According to LDA, a (1 0 0)-oriented surface of orthorhombic TiV2Mn (Immm) (film thickness 8.8 Å) has a work function of 3.71 eV.

According to TASK, a (1 0 0)-oriented surface of tetragonal Zr2WGe2 (P4/mbm) (film thickness 10.2 Å) has a work function of 3.64 eV.